Relaxed structures from a DFT study of H2 adsorbed on Rh(111) precovered with 2.5 (MeCp) per nm²

They can include metastable forms and reference structures, such as a clean host or a free molecule. Learned potentials proposed many of the starting structures, and made any amorphous part.

A slab (C24H30Rh100), relaxed in rev-vdW-DF2 with the first 50 atoms held:
154
Lattice="13.4753 0 0 -6.7377 11.67 0 0 0 25" pbc="T T F"
Rh 0 1.556 6
Rh 2.695 1.556 6
Rh 5.39 1.556 6
Rh 8.085 1.556 6
Rh 10.78 1.556 6
Rh -1.347 3.89 6
Rh 1.348 3.89 6
Rh 4.043 3.89 6
Rh 6.738 3.89 6
Rh 9.433 3.89 6
Rh -2.695 6.224 6
Rh 0 6.224 6
Rh 2.695 6.224 6
Rh 5.39 6.224 6
Rh 8.085 6.224 6
Rh -4.043 8.558 6
Rh -1.347 8.558 6
Rh 1.348 8.558 6
Rh 4.043 8.558 6
Rh 6.738 8.558 6
Rh -5.39 10.892 6
Rh -2.695 10.892 6
Rh 0 10.892 6
Rh 2.695 10.892 6
Rh 5.39 10.892 6
Rh 1.348 0.778 8.2
Rh 4.043 0.778 8.2
Rh 6.738 0.778 8.2
Rh 9.433 0.778 8.2
Rh 12.128 0.778 8.2
Rh 0 3.112 8.2
Rh 2.695 3.112 8.2
Rh 5.39 3.112 8.2
Rh 8.085 3.112 8.2
Rh 10.78 3.112 8.2
Rh -1.347 5.446 8.2
Rh 1.348 5.446 8.2
Rh 4.043 5.446 8.2
Rh 6.738 5.446 8.2
Rh 9.433 5.446 8.2
Rh -2.695 7.78 8.2
Rh 0 7.78 8.2
Rh 2.695 7.78 8.2
Rh 5.39 7.78 8.2
Rh 8.085 7.78 8.2
Rh -4.043 10.114 8.2
Rh -1.347 10.114 8.2
Rh 1.348 10.114 8.2
Rh 4.043 10.114 8.2
Rh 6.738 10.114 8.2
Rh 13.474 -0.001 10.346
Rh 2.696 0.016 10.372
Rh 5.39 0.023 10.364
Rh 8.085 0.012 10.354
Rh 10.783 0.015 10.373
Rh 1.356 2.327 10.37
Rh 4.043 2.337 10.373
Rh 6.733 2.338 10.389
Rh 9.432 2.339 10.376
Rh 12.105 2.338 10.379
Rh -0.006 4.674 10.381
Rh 2.704 4.663 10.353
Rh 5.394 4.674 10.399
Rh 8.091 4.665 10.393
Rh 10.76 4.669 10.393
Rh -1.351 6.998 10.375
Rh 1.337 6.99 10.368
Rh 4.065 6.986 10.368
Rh 6.742 6.998 10.379
Rh 9.435 6.989 10.378
Rh -2.684 9.33 10.38
Rh -0.015 9.337 10.363
Rh 2.695 9.335 10.362
Rh 5.409 9.324 10.37
Rh 8.084 9.328 10.37
Rh -0.005 1.572 12.529
Rh -1.333 3.882 12.497
Rh 1.33 3.897 12.505
Rh 6.731 3.895 12.495
Rh 2.69 6.214 12.5
Rh 4.013 8.539 12.511
Rh -4.032 8.596 12.494
Rh 1.356 8.564 12.493
Rh -5.384 10.892 12.527
Rh -2.694 10.886 12.498
Rh -0.003 10.901 12.496
Rh 2.663 10.87 12.521
Rh 8.076 1.536 12.568
Rh 4.015 3.901 12.591
Rh 8.084 6.223 12.584
Rh -2.695 6.255 12.604
Rh 5.396 10.896 12.551
Rh 5.375 1.549 12.712
Rh 10.783 1.546 12.721
Rh 2.668 1.552 12.728
Rh 9.439 3.885 12.741
Rh 0.013 6.217 12.696
Rh -1.325 8.598 12.729
Rh 6.756 8.566 12.686
Rh 5.371 6.238 12.757
H 0.001 0 13.521
H 4.018 10.098 13.499
C 8.494 1.725 14.619
C 3.977 3.365 14.626
C 7.634 6.497 14.628
C -2.207 6.621 14.636
C 4.705 1.11 14.737
C 9.836 1.124 14.693
C 2.799 2.48 14.706
C 5.155 2.473 14.685
C 8.704 3.186 14.697
C -0.886 5.954 14.684
C 6.243 5.996 14.729
C 0.143 6.955 14.721
C 7.533 7.968 14.67
C -1.927 8.071 14.724
C 6.15 8.342 14.737
C 3.222 1.106 14.79
C 10.836 2.153 14.8
C 10.116 3.449 14.764
C 5.329 7.109 14.799
C -0.503 8.288 14.77
H 9.997 0.103 15.043
H 8.353 8.605 15.008
H 1.835 2.831 15.081
H 6.112 2.805 15.084
H 7.951 3.864 15.097
H -0.752 4.936 15.053
H 1.139 6.798 15.139
H -2.648 8.774 15.148
H 5.784 9.289 15.137
H 5.28 0.296 15.18
H 7.667 1.248 15.156
H -0.552 2.621 15.182
H 3.973 4.298 15.197
H 10.543 4.328 15.242
H 6.018 5.022 15.165
H 8.425 5.998 15.198
H -3.042 6.226 15.224
H 1.206 9.562 15.177
H -4.001 10.705 15.19
H 3.422 7.997 15.287
H 3.427 6.224 15.371
H -0.366 10.366 15.366
H 1.402 0.171 15.496
C 0.166 9.415 15.51
C 2.491 0.043 15.563
H 12.456 0.948 15.556
C 12.111 1.991 15.582
C 4.031 7.122 15.563
H 2.784 0.096 16.629
H 11.939 2.276 16.637
H 4.24 7.176 16.648
H 0.179 9.186 16.593

A slab (C24H30Rh100), relaxed in rev-vdW-DF2 with the first 50 atoms held:
154
Lattice="13.4753 0 0 -6.7377 11.67 0 0 0 25" pbc="T T F"
Rh 0 1.556 6
Rh 2.695 1.556 6
Rh 5.39 1.556 6
Rh 8.085 1.556 6
Rh 10.78 1.556 6
Rh -1.347 3.89 6
Rh 1.348 3.89 6
Rh 4.043 3.89 6
Rh 6.738 3.89 6
Rh 9.433 3.89 6
Rh -2.695 6.224 6
Rh 0 6.224 6
Rh 2.695 6.224 6
Rh 5.39 6.224 6
Rh 8.085 6.224 6
Rh -4.043 8.558 6
Rh -1.347 8.558 6
Rh 1.348 8.558 6
Rh 4.043 8.558 6
Rh 6.738 8.558 6
Rh -5.39 10.892 6
Rh -2.695 10.892 6
Rh 0 10.892 6
Rh 2.695 10.892 6
Rh 5.39 10.892 6
Rh 1.348 0.778 8.2
Rh 4.043 0.778 8.2
Rh 6.738 0.778 8.2
Rh 9.433 0.778 8.2
Rh 12.128 0.778 8.2
Rh 0 3.112 8.2
Rh 2.695 3.112 8.2
Rh 5.39 3.112 8.2
Rh 8.085 3.112 8.2
Rh 10.78 3.112 8.2
Rh -1.347 5.446 8.2
Rh 1.348 5.446 8.2
Rh 4.043 5.446 8.2
Rh 6.738 5.446 8.2
Rh 9.433 5.446 8.2
Rh -2.695 7.78 8.2
Rh 0 7.78 8.2
Rh 2.695 7.78 8.2
Rh 5.39 7.78 8.2
Rh 8.085 7.78 8.2
Rh -4.043 10.114 8.2
Rh -1.347 10.114 8.2
Rh 1.348 10.114 8.2
Rh 4.043 10.114 8.2
Rh 6.738 10.114 8.2
Rh 4.041 7.002 10.337
Rh 2.697 0.002 10.398
Rh 10.777 0.012 10.389
Rh 1.363 2.317 10.37
Rh 4.042 2.331 10.374
Rh 6.733 2.325 10.36
Rh 9.434 2.335 10.373
Rh 12.119 2.33 10.383
Rh -0.001 4.665 10.37
Rh 2.706 4.655 10.37
Rh 5.381 4.663 10.369
Rh 8.093 4.666 10.377
Rh 10.781 4.664 10.371
Rh -4.041 7.021 10.368
Rh -1.353 7.009 10.358
Rh 1.345 7.011 10.373
Rh 6.74 7.016 10.37
Rh -5.387 9.337 10.375
Rh -2.698 9.338 10.39
Rh 0 9.335 10.373
Rh 2.679 9.335 10.373
Rh 5.4 9.33 10.369
Rh -6.728 11.664 10.356
Rh -1.348 11.664 10.39
Rh 1.326 11.664 10.372
Rh 0.009 1.542 12.502
Rh 8.065 1.552 12.511
Rh 1.321 3.898 12.497
Rh 6.74 3.917 12.496
Rh -2.686 6.237 12.508
Rh 0.002 6.193 12.504
Rh 2.707 6.233 12.503
Rh 5.367 6.235 12.505
Rh 8.075 6.21 12.495
Rh 4.041 8.538 12.504
Rh -2.698 10.892 12.492
Rh 2.71 10.895 12.499
Rh 5.364 10.89 12.501
Rh 5.402 1.576 12.585
Rh -1.339 3.89 12.609
Rh -1.341 8.53 12.584
Rh -5.417 10.893 12.6
Rh 10.778 1.537 12.743
Rh 2.688 1.57 12.725
Rh 4.042 3.929 12.723
Rh 9.41 3.91 12.685
Rh -4.05 8.544 12.706
Rh 1.372 8.537 12.726
Rh 6.703 8.54 12.732
Rh 0.009 10.889 12.713
C 4.965 1.879 14.626
C -1.883 3.6 14.639
C -0.861 8.756 14.624
C -5.444 10.331 14.635
C 3.596 1.316 14.696
C 9.95 1.893 14.735
C 2.648 2.396 14.747
C 9.249 3.192 14.708
C 4.796 3.346 14.697
C 10.252 4.224 14.674
C 8.784 8.078 14.731
C 0.504 8.195 14.704
C -4.258 9.448 14.685
C 6.862 9.428 14.714
C -0.693 10.225 14.684
C 0.709 10.536 14.739
C 11.368 2.135 14.76
C 3.395 3.676 14.783
C 7.302 8.058 14.781
C 1.47 9.262 14.784
H -0.135 1.281 15.013
H 10.096 5.241 15.038
H 3.395 0.325 15.101
H 8.244 3.319 15.115
H 5.585 4.004 15.067
H 0.694 7.187 15.08
H -3.301 9.785 15.081
H 5.896 9.757 15.103
H -1.465 10.886 15.077
H 9.502 0.999 15.172
H 5.782 1.41 15.187
H 1.654 2.323 15.191
H -1.06 4.058 15.203
H 1.81 5.082 15.209
H 6.914 5.973 15.205
H -4.102 7.268 15.168
H -1.671 8.268 15.178
H 3.479 9.95 15.195
H -5.45 11.262 15.212
H 1.106 11.449 15.186
H 3.45 5.762 15.355
H 5.49 7.031 15.365
H 3.255 8.194 15.377
H 12.006 0.21 15.495
C 12.342 1.256 15.486
C 2.842 4.861 15.526
C 6.576 6.972 15.527
C 2.774 9.171 15.529
H 12.453 1.6 16.532
H 2.831 4.65 16.613
H 6.773 7.069 16.612
H 2.596 9.307 16.613
H -1.465 5.802 16.997
H -1.165 6.492 16.996

A slab (C24H30Rh100), relaxed in rev-vdW-DF2 with the first 50 atoms held:
154
Lattice="13.4753 0 0 -6.7377 11.67 0 0 0 25" pbc="T T F"
Rh 0 1.556 6
Rh 2.695 1.556 6
Rh 5.39 1.556 6
Rh 8.085 1.556 6
Rh 10.78 1.556 6
Rh -1.347 3.89 6
Rh 1.348 3.89 6
Rh 4.043 3.89 6
Rh 6.738 3.89 6
Rh 9.433 3.89 6
Rh -2.695 6.224 6
Rh 0 6.224 6
Rh 2.695 6.224 6
Rh 5.39 6.224 6
Rh 8.085 6.224 6
Rh -4.043 8.558 6
Rh -1.347 8.558 6
Rh 1.348 8.558 6
Rh 4.043 8.558 6
Rh 6.738 8.558 6
Rh -5.39 10.892 6
Rh -2.695 10.892 6
Rh 0 10.892 6
Rh 2.695 10.892 6
Rh 5.39 10.892 6
Rh 1.348 0.778 8.2
Rh 4.043 0.778 8.2
Rh 6.738 0.778 8.2
Rh 9.433 0.778 8.2
Rh 12.128 0.778 8.2
Rh 0 3.112 8.2
Rh 2.695 3.112 8.2
Rh 5.39 3.112 8.2
Rh 8.085 3.112 8.2
Rh 10.78 3.112 8.2
Rh -1.347 5.446 8.2
Rh 1.348 5.446 8.2
Rh 4.043 5.446 8.2
Rh 6.738 5.446 8.2
Rh 9.433 5.446 8.2
Rh -2.695 7.78 8.2
Rh 0 7.78 8.2
Rh 2.695 7.78 8.2
Rh 5.39 7.78 8.2
Rh 8.085 7.78 8.2
Rh -4.043 10.114 8.2
Rh -1.347 10.114 8.2
Rh 1.348 10.114 8.2
Rh 4.043 10.114 8.2
Rh 6.738 10.114 8.2
Rh 8.087 4.669 10.338
Rh -1.341 2.331 10.377
Rh 1.334 2.335 10.364
Rh 4.043 2.333 10.361
Rh 6.759 2.32 10.366
Rh 9.429 2.323 10.375
Rh -2.693 4.684 10.373
Rh 0 4.691 10.367
Rh 2.691 4.68 10.355
Rh 5.391 4.681 10.366
Rh -4.033 6.997 10.369
Rh -1.345 7.005 10.374
Rh 1.345 7.005 10.39
Rh 4.043 7.007 10.375
Rh 6.718 7.009 10.378
Rh -5.395 9.345 10.386
Rh -2.686 9.331 10.354
Rh 0.004 9.337 10.396
Rh 2.703 9.331 10.396
Rh 5.372 9.337 10.392
Rh -4.056 11.657 10.376
Rh -1.329 11.652 10.367
Rh 1.352 11.664 10.379
Rh 4.045 11.657 10.379
Rh 6.733 11.666 10.374
Rh 2.72 1.58 12.499
Rh 5.365 1.565 12.495
Rh 10.78 1.596 12.496
Rh -1.347 3.884 12.496
Rh 1.354 3.898 12.506
Rh 4.047 3.856 12.505
Rh 6.751 3.893 12.499
Rh 9.411 3.902 12.508
Rh 8.084 6.206 12.503
Rh -4.06 8.566 12.506
Rh 1.347 8.556 12.493
Rh 6.759 8.552 12.5
Rh -2.696 10.884 12.502
Rh 2.695 6.196 12.574
Rh -1.372 8.563 12.592
Rh 2.699 10.903 12.585
Rh 5.391 10.915 12.6
Rh 0.014 1.59 12.689
Rh 8.086 1.588 12.732
Rh -2.733 6.211 12.728
Rh -0.012 6.213 12.714
Rh 5.414 6.191 12.707
Rh 4.056 8.547 12.742
Rh -5.371 10.892 12.732
Rh -0.015 10.904 12.712
C 3.15 6.368 14.618
C -1.399 8.021 14.63
C 2.24 11.181 14.625
C 5.859 11.293 14.631
C 6.661 0.027 14.739
C 8.81 0.977 14.705
C 12.844 1.08 14.683
C 0.786 1.312 14.712
C -0.693 5.753 14.739
C 4.497 5.77 14.672
C -2.586 7.145 14.705
C -0.23 7.113 14.693
C 3.356 7.83 14.704
C 0.873 10.62 14.685
C 7.193 10.658 14.711
C 1.479 -0.001 14.77
C 7.41 1.308 14.786
C -2.177 5.766 14.783
C 5.493 6.805 14.777
C 4.767 8.097 14.758
H 4.665 4.75 15.023
H 9.596 1.631 15.092
H 12.104 1.782 15.073
H 1.252 2.217 15.105
H 0.731 7.431 15.094
H -3.547 7.505 15.08
H 2.605 8.503 15.116
H 0.674 9.624 15.08
H 7.339 9.652 15.112
H 3.516 0.581 15.199
H 5.842 2.737 15.201
H 10.805 3.697 15.182
H -0.123 4.923 15.164
H 2.33 5.886 15.163
H 7.554 7.353 15.17
H -1.398 8.961 15.194
H 5.196 8.976 15.235
H 3.04 10.702 15.2
H 5.027 10.892 15.219
H -1.077 11.612 15.168
H 7.495 3.376 15.396
H 9.453 4.831 15.405
H 7.185 5.634 15.422
H -3.543 10.503 15.377
C 6.862 2.489 15.537
C 10.538 4.707 15.533
C 6.785 6.651 15.532
C -3.967 11.508 15.525
H 3.191 3.19 16.03
H 6.82 2.258 16.619
H -2.704 4.771 16.613
H 6.618 6.845 16.609
H -4.145 11.656 16.608
H 3.155 3.308 16.773

A slab (C24H30Rh100), relaxed in rev-vdW-DF2 with the first 50 atoms held:
154
Lattice="13.4753 0 0 -6.7377 11.67 0 0 0 25" pbc="T T F"
Rh 0 1.556 6
Rh 2.695 1.556 6
Rh 5.39 1.556 6
Rh 8.085 1.556 6
Rh 10.78 1.556 6
Rh -1.347 3.89 6
Rh 1.348 3.89 6
Rh 4.043 3.89 6
Rh 6.738 3.89 6
Rh 9.433 3.89 6
Rh -2.695 6.224 6
Rh 0 6.224 6
Rh 2.695 6.224 6
Rh 5.39 6.224 6
Rh 8.085 6.224 6
Rh -4.043 8.558 6
Rh -1.347 8.558 6
Rh 1.348 8.558 6
Rh 4.043 8.558 6
Rh 6.738 8.558 6
Rh -5.39 10.892 6
Rh -2.695 10.892 6
Rh 0 10.892 6
Rh 2.695 10.892 6
Rh 5.39 10.892 6
Rh 1.348 0.778 8.2
Rh 4.043 0.778 8.2
Rh 6.738 0.778 8.2
Rh 9.433 0.778 8.2
Rh 12.128 0.778 8.2
Rh 0 3.112 8.2
Rh 2.695 3.112 8.2
Rh 5.39 3.112 8.2
Rh 8.085 3.112 8.2
Rh 10.78 3.112 8.2
Rh -1.347 5.446 8.2
Rh 1.348 5.446 8.2
Rh 4.043 5.446 8.2
Rh 6.738 5.446 8.2
Rh 9.433 5.446 8.2
Rh -2.695 7.78 8.2
Rh 0 7.78 8.2
Rh 2.695 7.78 8.2
Rh 5.39 7.78 8.2
Rh 8.085 7.78 8.2
Rh -4.043 10.114 8.2
Rh -1.347 10.114 8.2
Rh 1.348 10.114 8.2
Rh 4.043 10.114 8.2
Rh 6.738 10.114 8.2
Rh 1.346 7.002 10.337
Rh 0.002 0.002 10.398
Rh 8.082 0.012 10.389
Rh -1.332 2.317 10.37
Rh 1.347 2.331 10.374
Rh 4.038 2.325 10.36
Rh 6.739 2.335 10.373
Rh 9.424 2.33 10.383
Rh 0.011 4.655 10.37
Rh 2.686 4.663 10.369
Rh 5.398 4.666 10.377
Rh 8.086 4.664 10.371
Rh 10.779 4.665 10.37
Rh -1.351 7.011 10.373
Rh 4.044 7.016 10.37
Rh 6.739 7.021 10.368
Rh 9.427 7.009 10.358
Rh -2.695 9.335 10.373
Rh -0.016 9.335 10.373
Rh 2.705 9.33 10.369
Rh 5.393 9.337 10.375
Rh 8.082 9.339 10.39
Rh -4.043 11.664 10.39
Rh -1.369 11.664 10.372
Rh 4.052 11.664 10.356
Rh 10.789 1.543 12.502
Rh 5.37 1.552 12.511
Rh -1.374 3.898 12.497
Rh 4.045 3.917 12.496
Rh -2.694 6.193 12.504
Rh 0.011 6.234 12.503
Rh 2.672 6.235 12.505
Rh 5.38 6.21 12.495
Rh 8.094 6.237 12.508
Rh 1.345 8.538 12.504
Rh -5.394 10.892 12.492
Rh 0.015 10.895 12.499
Rh 2.669 10.89 12.501
Rh 2.707 1.576 12.585
Rh 9.441 3.89 12.61
Rh -4.036 8.531 12.584
Rh 5.363 10.893 12.6
Rh 8.083 1.537 12.743
Rh -0.007 1.57 12.725
Rh 1.347 3.929 12.724
Rh 6.715 3.91 12.684
Rh -1.324 8.537 12.726
Rh 4.008 8.54 12.732
Rh 6.731 8.544 12.706
Rh -2.686 10.889 12.713
C 2.27 1.879 14.626
C 8.896 3.599 14.639
C -3.558 8.759 14.624
C 5.336 10.33 14.635
C 0.901 1.316 14.696
C 7.254 1.892 14.735
C -0.047 2.396 14.747
C 6.553 3.191 14.708
C 2.1 3.346 14.697
C 7.555 4.223 14.674
C 6.089 8.079 14.731
C -2.193 8.196 14.705
C 4.167 9.428 14.714
C 6.522 9.448 14.685
C -3.388 10.227 14.684
C -1.986 10.536 14.739
C 8.672 2.135 14.76
C 0.699 3.676 14.783
C 4.607 8.058 14.781
C -1.226 9.262 14.784
H 10.644 1.281 15.014
H 7.399 5.24 15.037
H 0.7 0.325 15.101
H 5.547 3.318 15.114
H 2.889 4.005 15.068
H -2.005 7.188 15.081
H 3.201 9.756 15.103
H 7.479 9.785 15.081
H -4.159 10.889 15.076
H 6.806 0.998 15.172
H 3.087 1.411 15.188
H -1.041 2.322 15.191
H 9.718 4.058 15.204
H -0.887 5.081 15.209
H 4.221 5.972 15.205
H 6.679 7.269 15.167
H -4.369 8.272 15.177
H 0.784 9.948 15.195
H 5.329 11.262 15.212
H -1.587 11.449 15.185
H 0.753 5.761 15.356
H 2.796 7.029 15.364
H 0.558 8.192 15.378
H 9.31 0.209 15.495
C 9.646 1.256 15.487
C 0.146 4.861 15.527
C 3.882 6.971 15.527
C 0.077 9.17 15.529
H 9.756 1.6 16.533
H 0.134 4.649 16.613
H 4.078 7.069 16.612
H -0.1 9.307 16.613
H 9.23 5.851 16.966
H 9.551 6.531 16.988

A slab (C24H30Rh100), relaxed in rev-vdW-DF2 with the first 50 atoms held:
154
Lattice="13.4753 0 0 -6.7377 11.67 0 0 0 25" pbc="T T F"
Rh 0 1.556 6
Rh 2.695 1.556 6
Rh 5.39 1.556 6
Rh 8.085 1.556 6
Rh 10.78 1.556 6
Rh -1.347 3.89 6
Rh 1.348 3.89 6
Rh 4.043 3.89 6
Rh 6.738 3.89 6
Rh 9.433 3.89 6
Rh -2.695 6.224 6
Rh 0 6.224 6
Rh 2.695 6.224 6
Rh 5.39 6.224 6
Rh 8.085 6.224 6
Rh -4.043 8.558 6
Rh -1.347 8.558 6
Rh 1.348 8.558 6
Rh 4.043 8.558 6
Rh 6.738 8.558 6
Rh -5.39 10.892 6
Rh -2.695 10.892 6
Rh 0 10.892 6
Rh 2.695 10.892 6
Rh 5.39 10.892 6
Rh 1.348 0.778 8.2
Rh 4.043 0.778 8.2
Rh 6.738 0.778 8.2
Rh 9.433 0.778 8.2
Rh 12.128 0.778 8.2
Rh 0 3.112 8.2
Rh 2.695 3.112 8.2
Rh 5.39 3.112 8.2
Rh 8.085 3.112 8.2
Rh 10.78 3.112 8.2
Rh -1.347 5.446 8.2
Rh 1.348 5.446 8.2
Rh 4.043 5.446 8.2
Rh 6.738 5.446 8.2
Rh 9.433 5.446 8.2
Rh -2.695 7.78 8.2
Rh 0 7.78 8.2
Rh 2.695 7.78 8.2
Rh 5.39 7.78 8.2
Rh 8.085 7.78 8.2
Rh -4.043 10.114 8.2
Rh -1.347 10.114 8.2
Rh 1.348 10.114 8.2
Rh 4.043 10.114 8.2
Rh 6.738 10.114 8.2
Rh 1.346 7.002 10.337
Rh 0.002 0.002 10.398
Rh 8.082 0.011 10.389
Rh -1.332 2.317 10.37
Rh 1.347 2.331 10.374
Rh 4.038 2.325 10.36
Rh 6.739 2.335 10.373
Rh 9.424 2.33 10.383
Rh 0.011 4.655 10.37
Rh 2.686 4.663 10.369
Rh 5.398 4.666 10.377
Rh 8.086 4.664 10.371
Rh 10.779 4.665 10.37
Rh -1.351 7.011 10.373
Rh 4.044 7.016 10.37
Rh 6.739 7.021 10.368
Rh 9.427 7.009 10.358
Rh -2.696 9.335 10.373
Rh -0.016 9.335 10.373
Rh 2.705 9.33 10.369
Rh 5.393 9.337 10.375
Rh 8.082 9.339 10.389
Rh -4.043 11.664 10.39
Rh -1.369 11.664 10.372
Rh 4.052 11.664 10.356
Rh 10.789 1.543 12.502
Rh 5.37 1.552 12.511
Rh -1.374 3.898 12.497
Rh 4.044 3.917 12.496
Rh -2.694 6.193 12.504
Rh 0.011 6.233 12.503
Rh 2.672 6.235 12.505
Rh 5.38 6.21 12.495
Rh 8.094 6.237 12.508
Rh 1.345 8.538 12.504
Rh -5.394 10.892 12.492
Rh 0.015 10.895 12.499
Rh 2.669 10.89 12.501
Rh 2.707 1.576 12.584
Rh 9.441 3.891 12.61
Rh -4.036 8.531 12.584
Rh 5.363 10.893 12.6
Rh 8.083 1.537 12.742
Rh -0.007 1.57 12.725
Rh 1.347 3.929 12.723
Rh 6.714 3.909 12.683
Rh -1.324 8.537 12.727
Rh 4.007 8.54 12.732
Rh 6.73 8.544 12.706
Rh -2.686 10.889 12.713
C 2.27 1.879 14.625
C 8.893 3.602 14.639
C -3.558 8.758 14.624
C 5.335 10.33 14.634
C 0.901 1.316 14.696
C 7.255 1.891 14.735
C -0.047 2.396 14.747
C 6.551 3.189 14.707
C 2.1 3.346 14.697
C 7.551 4.223 14.673
C 6.09 8.079 14.731
C -2.194 8.194 14.704
C 4.166 9.427 14.714
C 6.522 9.448 14.685
C -3.388 10.226 14.684
C -1.986 10.534 14.739
C 8.673 2.137 14.76
C 0.7 3.676 14.782
C 4.607 8.057 14.78
C -1.226 9.259 14.784
H 10.646 1.285 15.011
H 7.392 5.239 15.036
H 0.7 0.325 15.101
H 5.545 3.313 15.112
H 2.89 4.004 15.067
H -2.007 7.186 15.082
H 3.2 9.756 15.103
H 7.479 9.786 15.08
H -4.159 10.887 15.077
H 6.809 0.996 15.172
H 3.087 1.41 15.187
H -1.041 2.323 15.191
H 9.714 4.063 15.206
H -0.886 5.082 15.208
H 4.221 5.972 15.204
H 6.679 7.269 15.167
H -4.37 8.271 15.176
H 0.784 9.945 15.195
H 5.329 11.262 15.212
H -1.587 11.447 15.186
H 0.754 5.762 15.354
H 2.796 7.028 15.364
H 0.557 8.189 15.377
H 9.313 0.213 15.495
C 9.649 1.259 15.486
C 0.147 4.861 15.526
C 3.882 6.97 15.526
C 0.077 9.167 15.529
H 9.76 1.604 16.532
H 0.135 4.65 16.612
H 4.079 7.068 16.611
H -0.1 9.303 16.613
H 9.054 5.868 17.005
H 9.337 6.564 17.031

A slab (C24H28Rh100), relaxed in rev-vdW-DF2 with the first 50 atoms held:
152
Lattice="13.4753 0 0 -6.7377 11.67 0 0 0 25" pbc="T T F"
Rh 0 1.556 6
Rh 2.695 1.556 6
Rh 5.39 1.556 6
Rh 8.085 1.556 6
Rh 10.78 1.556 6
Rh -1.347 3.89 6
Rh 1.348 3.89 6
Rh 4.043 3.89 6
Rh 6.738 3.89 6
Rh 9.433 3.89 6
Rh -2.695 6.224 6
Rh 0 6.224 6
Rh 2.695 6.224 6
Rh 5.39 6.224 6
Rh 8.085 6.224 6
Rh -4.043 8.558 6
Rh -1.347 8.558 6
Rh 1.348 8.558 6
Rh 4.043 8.558 6
Rh 6.738 8.558 6
Rh -5.39 10.892 6
Rh -2.695 10.892 6
Rh 0 10.892 6
Rh 2.695 10.892 6
Rh 5.39 10.892 6
Rh 1.348 0.778 8.2
Rh 4.043 0.778 8.2
Rh 6.738 0.778 8.2
Rh 9.433 0.778 8.2
Rh 12.128 0.778 8.2
Rh 0 3.112 8.2
Rh 2.695 3.112 8.2
Rh 5.39 3.112 8.2
Rh 8.085 3.112 8.2
Rh 10.78 3.112 8.2
Rh -1.347 5.446 8.2
Rh 1.348 5.446 8.2
Rh 4.043 5.446 8.2
Rh 6.738 5.446 8.2
Rh 9.433 5.446 8.2
Rh -2.695 7.78 8.2
Rh 0 7.78 8.2
Rh 2.695 7.78 8.2
Rh 5.39 7.78 8.2
Rh 8.085 7.78 8.2
Rh -4.043 10.114 8.2
Rh -1.347 10.114 8.2
Rh 1.348 10.114 8.2
Rh 4.043 10.114 8.2
Rh 6.738 10.114 8.2
Rh 4.041 7.002 10.337
Rh 2.697 0.002 10.398
Rh 10.777 0.012 10.389
Rh 1.363 2.317 10.37
Rh 4.042 2.331 10.374
Rh 6.733 2.325 10.36
Rh 9.434 2.335 10.373
Rh 12.119 2.33 10.383
Rh -0.001 4.665 10.37
Rh 2.706 4.655 10.37
Rh 5.381 4.663 10.369
Rh 8.093 4.666 10.377
Rh 10.781 4.664 10.371
Rh -4.041 7.021 10.368
Rh -1.353 7.009 10.358
Rh 1.345 7.011 10.373
Rh 6.74 7.016 10.37
Rh -5.387 9.337 10.375
Rh -2.698 9.338 10.39
Rh 0 9.335 10.373
Rh 2.679 9.335 10.373
Rh 5.4 9.33 10.369
Rh -6.728 11.664 10.356
Rh -1.348 11.664 10.39
Rh 1.326 11.664 10.372
Rh 0.009 1.542 12.502
Rh 8.065 1.552 12.511
Rh 1.321 3.898 12.497
Rh 6.74 3.917 12.496
Rh -2.686 6.237 12.508
Rh 0.002 6.193 12.504
Rh 2.707 6.233 12.503
Rh 5.367 6.235 12.505
Rh 8.075 6.21 12.495
Rh 4.041 8.538 12.504
Rh -2.698 10.892 12.492
Rh 2.71 10.895 12.499
Rh 5.364 10.89 12.501
Rh 5.402 1.576 12.585
Rh -1.339 3.89 12.609
Rh -1.341 8.53 12.584
Rh -5.417 10.893 12.6
Rh 10.778 1.537 12.743
Rh 2.688 1.57 12.725
Rh 4.042 3.929 12.723
Rh 9.41 3.91 12.685
Rh -4.05 8.544 12.706
Rh 1.372 8.537 12.726
Rh 6.703 8.54 12.732
Rh 0.009 10.889 12.713
C 4.965 1.879 14.626
C -1.883 3.6 14.639
C -0.861 8.756 14.624
C -5.444 10.331 14.635
C 3.596 1.316 14.696
C 9.95 1.893 14.735
C 2.648 2.396 14.747
C 9.249 3.192 14.708
C 4.796 3.346 14.697
C 10.252 4.224 14.674
C 8.784 8.078 14.731
C 0.504 8.195 14.704
C -4.258 9.448 14.685
C 6.862 9.428 14.714
C -0.693 10.225 14.684
C 0.709 10.536 14.739
C 11.368 2.135 14.76
C 3.395 3.676 14.783
C 7.302 8.058 14.781
C 1.47 9.262 14.784
H -0.135 1.281 15.013
H 10.096 5.241 15.038
H 3.395 0.325 15.101
H 8.244 3.319 15.115
H 5.585 4.004 15.067
H 0.694 7.187 15.08
H -3.301 9.785 15.081
H 5.896 9.757 15.103
H -1.465 10.886 15.077
H 9.502 0.999 15.172
H 5.782 1.41 15.187
H 1.654 2.323 15.191
H -1.06 4.058 15.203
H 1.81 5.082 15.209
H 6.914 5.973 15.205
H -4.102 7.268 15.168
H -1.671 8.268 15.178
H 3.479 9.95 15.195
H -5.45 11.262 15.212
H 1.106 11.449 15.186
H 3.45 5.762 15.355
H 5.49 7.031 15.365
H 3.255 8.194 15.377
H 12.006 0.21 15.495
C 12.342 1.256 15.486
C 2.842 4.861 15.526
C 6.576 6.972 15.527
C 2.774 9.171 15.529
H 12.453 1.6 16.532
H 2.831 4.65 16.613
H 6.773 7.069 16.612
H 2.596 9.307 16.613
